[revPBE+D3] paraelectric CsH₂O₄P, Si_P center, 1 out of 4: net magnetic moment of the simulation cell (spin only) = 1 μB, largest on-site spin moment = 0.106 μB
[DFT-PBEsol] AlN (Fm-3m), Mg substituting for Al, 1 in 27 (remark: doubtful: the moment doesn't fit the electron count, so bands are partly filled on this k-mesh): net magnetic moment of the simulation cell (spin only) = 0.612 μB, largest on-site spin moment = 0.022 μB
[DFT (r2SCAN)] K2WO4 (P-1), Ta substituting for W, 1 in 4: net magnetic moment of the simulation cell (spin only) = 1 μB, largest on-site spin moment = 0.551 μB
[rev-vdW-DF2] MgCdSSe (P3m1), neutral Mg vacancy, 36-atom cell (remark: doubtful): net magnetic moment of the simulation cell (spin only) = 0.197 μB, largest on-site spin moment = 0.024 μB
[DFT-PBE] monoclinic ordered In₀.₂Ga₀.₈P₀.₈Sb₀.₂ (Cm), neutral V_Ga center (site 3 of 4), 30-atom supercell (remark: doubtful: the moment doesn't fit the electron count, so bands are partly filled on this k-mesh): net magnetic moment of the simulation cell (spin only) = 1.662 μB, largest on-site spin moment = 0.210 μB
[DFT (LDA)] monoclinic MnPS₃ (C2/m), Ti_Mn center, 1 out of 6: net magnetic moment of the simulation cell (spin only) = 3 μB, largest on-site spin moment = 4.286 μB
[DFT-PBEsol] In2Ga3AlAs6 (P3m1), neutral Ga-on-As antisite (site 4 of 6), 36-atom cell (remark: doubtful: the moment doesn't fit the electron count, so bands are partly filled on this k-mesh): net magnetic moment of the simulation cell (spin only) = 0.875 μB, largest on-site spin moment = 0.083 μB
[DFT (LDA)] 2H-S₂Sn (P-3m1), Sb_Sn center, 1 out of 9 (remark: doubtful): net magnetic moment of the simulation cell (spin only) = 0.000 μB, largest on-site spin moment = 0.000 μB
[SCAN] zinc blende AlP, neutral Alᵢ center, 32-atom supercell (remark: doubtful: the moment doesn't fit the electron count, so bands are partly filled on this k-mesh): net magnetic moment of the simulation cell (spin only) = 0.778 μB, largest on-site spin moment = 0.015 μB
[hybrid DFT (HSE06)] orthorhombic ordered Hf₀.₇₅Zr₀.₂₅O₂ (Pmm2), In_Hf center (site 2 of 2), 1 out of 6 (remark: doubtful): net magnetic moment of the simulation cell (spin only) = 0.001 μB, largest on-site spin moment = 0.115 μB
[hybrid DFT (HSE06)] hexagonal O₃Y₂ (P-3m1), neutral Yᵢ center, 30-atom supercell (remark: doubtful): net magnetic moment of the simulation cell (spin only) = 0.000 μB, largest on-site spin moment = 0.000 μB
[PBE0] rhombohedral ordered In₁.₅Al₀.₅S₃ (R3), Sn_In center (site 1 of 3), 1 out of 9 (remark: doubtful): net magnetic moment of the simulation cell (spin only) = 0.500 μB, largest on-site spin moment = 0.131 μB
[DFT-PBE] monoclinic ordered Cd₀.₆Zn₀.₄S₀.₈Te₀.₂ (Cm), Mn_Zn center (next to 1 S and 3 Te), 1 out of 6 (remark: doubtful: the moment doesn't fit the electron count, so bands are partly filled on this k-mesh): net magnetic moment of the simulation cell (spin only) = 4.875 μB, largest on-site spin moment = 4.463 μB
[DFT (LDA)] tetragonal barium scandium tantalum oxide (Ba₂ScTaO₆) (P4/mmm), neutral V_O center (next to 2 Sc), 30-atom supercell (remark: doubtful: the moment doesn't fit the electron count, so bands are partly filled on this k-mesh): net magnetic moment of the simulation cell (spin only) = 1.01 μB, largest on-site spin moment = 0.222 μB
[DFT (LDA)] tetragonal BrCa₂ClH₂ (P4mm), S_Cl center, 1 out of 4: net magnetic moment of the simulation cell (spin only) = 0.926 μB, largest on-site spin moment = 0.615 μB
[DFT (LDA)] Ge3Sn3N8 (R-3m), Al substituting for Sn, 1 in 6 (remark: doubtful: the moment doesn't fit the electron count, so bands are partly filled on this k-mesh): net magnetic moment of the simulation cell (spin only) = 0.738 μB, largest on-site spin moment = 0.088 μB
[DFT-PBEsol] monoclinic ordered Sn₀.₅Si₀.₅SSe (C2), Cl_Se center, x_Cl = 10%: net magnetic moment of the simulation cell (spin only) = 1 μB, largest on-site spin moment = 0.144 μB
[DFT (LDA)] tetragonal ordered Ge₀.₅Si₀.₅S₂ (I-4), As_S center, 1 out of 20: net magnetic moment of the simulation cell (spin only) = 1 μB, largest on-site spin moment = 0.758 μB
[DFT (LDA)] trigonal indium yttrium aluminum nitride (InYAl₂N₄) (P3m1), neutral V_In center, 32-atom supercell: net magnetic moment of the simulation cell (spin only) = 3 μB, largest on-site spin moment = 0.736 μB
[DFT (r2SCAN)] trigonal ordered Mg₀.₅Zn₀.₅S₀.₂₅Se₀.₇₅ (P3m1), Al_Zn center (next to 4 Se), x_Al = 25% (remark: doubtful): net magnetic moment of the simulation cell (spin only) = 0.343 μB, largest on-site spin moment = 0.075 μB
[DFT-PBE] orthorhombic strontium silicide (SrSi₂) (Pnma), neutral V_Sr center (9-fold site), 24-atom supercell (remark: doubtful: the moment doesn't fit the electron count, so bands are partly filled on this k-mesh): net magnetic moment of the simulation cell (spin only) = 0.746 μB, largest on-site spin moment = 0.057 μB
[rev-vdW-DF2] WMo3Se3Te5 (P3m1), neutral Mo-on-Se antisite (site 2 of 3), 36-atom cell (remark: doubtful: the moment doesn't fit the electron count, so bands are partly filled on this k-mesh): net magnetic moment of the simulation cell (spin only) = 1.375 μB, largest on-site spin moment = 0.870 μB
[PBE+D4] trigonal HgO₆Sb₂ (P-31m), Si_Sb center, 1 out of 6 (remark: doubtful): net magnetic moment of the simulation cell (spin only) = 0.000 μB, largest on-site spin moment = 0.000 μB
[DFT-PBEsol] trigonal indium gallium nitride (In₂GaN₃) (P3m1), Zn_In center (site 1 of 2), 1 out of 8 (remark: doubtful): net magnetic moment of the simulation cell (spin only) = 0.146 μB, largest on-site spin moment = 0.020 μB
[DFT-PBEsol] K2GeAs2 (C2/c), Sn substituting for As, 1 in 12: net magnetic moment of the simulation cell (spin only) = 1 μB, largest on-site spin moment = 0.534 μB
[DFT (LDA)] rutile TiO2 (P42/mnm), Fe substituting for Ti, 1 in 8 (remark: doubtful: the moment doesn't fit the electron count, so bands are partly filled on this k-mesh): net magnetic moment of the simulation cell (spin only) = 2.5 μB, largest on-site spin moment = 1.801 μB
[DFT-PBEsol] orthorhombic BP (Imm2), neutral V_B center, (110)-oriented, in-plane biaxial strain of -1.2%, supercell size 32 atoms (remark: doubtful: the moment doesn't fit the electron count, so bands are partly filled on this k-mesh): net magnetic moment of the simulation cell (spin only) = 1.519 μB, largest on-site spin moment = 0.130 μB
[DFT-PBEsol] rhombohedral magnesium cobalt oxide (MgCo₄O₈) (R3m), neutral Oᵢ center, 26-atom supercell: net magnetic moment of the simulation cell (spin only) = 12 μB, largest on-site spin moment = 2.523 μB
[DFT (r2SCAN)] monoclinic HfMgO₇Si₂ (C2), Au_Mg center, 1 out of 4: net magnetic moment of the simulation cell (spin only) = 1 μB, largest on-site spin moment = 0.527 μB
[DFT-PBEsol] trigonal ordered Ga₀.₅Al₀.₅As (P3m1), Ge_Al center (site 2 of 3), x_Ge = 8.33% (remark: doubtful: the moment doesn't fit the electron count, so bands are partly filled on this k-mesh): net magnetic moment of the simulation cell (spin only) = 0.711 μB, largest on-site spin moment = 0.069 μB
[r²SCAN+rVV10] trigonal NiSeTe (P3m1), Fe_Ni center, 1 out of 9 (remark: doubtful): net magnetic moment of the simulation cell (spin only) = 2.548 μB
[r²SCAN0] rhombohedral ordered Sn₀.₂Si₀.₈C (R3m), neutral V_C center (site 4 of 5), 40-atom supercell (remark: doubtful): net magnetic moment of the simulation cell (spin only) = 0.500 μB, largest on-site spin moment = 0.128 μB